Simulation summary

PET-OMat-S (machine-learned potential) predicts that Ta2CSe in Imm2 has a K$_{0}$ of 206 GPa.
Experiment gives SiC (β (cubic), F-43m) a bulk modulus of 224 GPa. r2SCAN predicts that 2H-SiC in P63mc has a K$_{0}$ of 228 GPa.
MACE-MPA-0 (machine-learned potential) predicts that monoclinic H$_{2}$YGaO$_{4}$ in Pm, monoclinic has a K$_{0}$ of 115 GPa.
SevenNet-l3i5 (machine-learned potential) predicts that hexagonal Y$_{4}$SbAsS$_{3}$ in P$\bar{6}$m2, hexagonal has a K$_{0}$ of 60 GPa.
PET-OMAD-S (machine-learned potential) gives rhombohedral Be$_{2}$Cd$_{2}$HgTe$_{5}$ in R3m, rhombohedral a K$_{0}$ of 45 GPa.
MACE-MPA-0 (machine-learned potential) predicts that orthorhombic Al$_{3}$As$_{2}$Sb in Imm2, orthorhombic has a K$_{0}$ of 68 GPa.
EAM (force field) gives orthorhombic TiPd$_{2}$Ag in Pmmn, orthorhombic a K$_{0}$ of 144 GPa.
MACE-MPA-0 (machine-learned potential) gives orthorhombic Si$_{5}$CGe$_{4}$ in Imm2, orthorhombic a K$_{0}$ of 71 GPa.
As measured, W (Im-3m) has a bulk modulus of 323.2 GPa (298 K, isothermal). EAM (force field) gives W in Im-3m a K$_{0}$ of 308 GPa.
PET-OMat-S (machine-learned potential) predicts that Sn5SiGe6 in P31m has a K$_{0}$ of 49 GPa.
MACE-MPA-0 (machine-learned potential) gives RhCo4 in Immm a K$_{0}$ of 210 GPa.
When LiTaO3 (trigonal, R3c) is measured, the bulk modulus is 126.36 GPa (298 K, adiabatic, Hill average of single-crystal elastic constants). MACE-MPA-0 (machine-learned potential) predicts that ilmenite-type LiTaO$_{3}$ has a K$_{0}$ of 82 GPa.
PBEsol gives rhombohedral InBP$_{2}$ in R3m, rhombohedral a K$_{0}$ of 86 GPa.
PET-OMAD-S (machine-learned potential) gives cubic Pb$_{3}$SiGe$_{4}$ in P$\bar{4}$3m, cubic a K$_{0}$ of 46 GPa.
MACE-MPA-0 (machine-learned potential) predicts that cubic Li$_{6}$MnCl$_{8}$ in Fm$\bar{3}$m, cubic has a K$_{0}$ of 34 GPa.
PBE predicts that InSn3 in I4/mmm has a K$_{0}$ of 44 GPa.